DFT results

| Compound | System | Theory | Remark | Result |
|---|---|---|---|---|
| substrate-free Hf0.5Zr0.5O2 film 5 cation layers thick, cut parallel to the (211) plane of the antipolar Pbca crystal | indexed on a 10.0 × 5.2 × 5.1 Å cell, Hf and Zr in alternate planes, with 4 × (O replaced by NH) on each face per 90 Å² cell | r²SCAN+rVV10 | not checked against measurements; sensitive to the arrangement of H | average bond length d_avg in cation layer 1 counted from the side where the vacuum level is higher 2.139 Å; average bond length d_avg in cation layer 2 counted from the side where the vacuum level is higher 2.141 Å; average bond length d_avg in cation layer 3 counted from the side where the vacuum level is higher 2.141 Å; average bond length d_avg in cation layer 4 counted from the side where the vacuum level is higher 2.141 Å; average bond length d_avg in cation layer 5 counted from the side where the vacuum level is higher 2.138 Å |
| isolated slab with 5 metal-atom layers built from bulk Fm-3m ZrO2 in the (111) orientation | with 2 H2O taken up on each face per 45 Å² cell | r²SCAN+rVV10 | not checked against measurements; the film left that phase as it relaxed, and what it became depends on the search | mean nearest-neighbor cation–anion distance in cation layer 1 from the surface (two-face average) 2.130 Å; mean nearest-neighbor cation–anion distance in cation layer 2 from the surface (two-face average) 2.136 Å; mean nearest-neighbor cation–anion distance in cation layer 3 from the surface (two-face average) 2.140 Å |